First-principles data

Crystal, Theory, Remark, Result
Sc5Ge3(0001)/AlN(10-10), r2SCAN+rVV10, -, shortest distance across 2.06 Å; interface dipole -0.69 eV
"a-Al2O3/crystalline Ti3WN4 interface, with 4.5 O/nm² at the interface", r²SCAN, a learned potential made the glass, work function of the parted electrode 5.992 eV